Calculated properties

1. CdSeO3 (Pnma): GGA-PBE density ρ 5.56 g/cc, E_compound − E_competing phases 13 meV/atom, cohesive energy of the solid 3.53 eV atom⁻¹
2. Co2Mg5O7 (C2/m, monoclinic), double counting: following, kelvin: 600: PBEsol+DMFT at 600 K spectral weight on magnetic ions normalised to the total at the poorer edge of the DMFT energy gap, assigned 0 if there is no gap or a broad band sets it 88 %, site-averaged persistent magnetic moment μ_Co in DMFT 2.9 Bohr magnetons